First-principles data

Na2AgPO4 (space group I-42m); MACE-MPA-0 (machine-learned potential); formation energy from the elements -1.9 eV per atom
Mo2Se3Te (space group P-6m2); LDA (remark: doubtful: it includes the strain energy of another functional's geometry); formation energy from the elements -0.5 eV per atom
Ti₃WZn₂ (space group P4/mmm); r2SCAN+SOC; formation energy from the elements -0.2 eV per atom
Ti₃VAl₂C₂ (space group P3m1); RPA@r2SCAN; formation energy from the elements -0.7 eV per atom